| compound | symmetry | method | principal component of the electric field gradient at the barium site [×10²¹ V/m²] | Ba-site field-gradient asymmetry parameter | Ba quadrupolar coupling magnitude [MHz] | highest Ba NQR frequency [MHz] |
|---|---|---|---|---|---|---|
| PtBa2 | No. 166 | r²SCAN+rVV10 | 0.46 | 0.00 | 2.65 | 1.33 |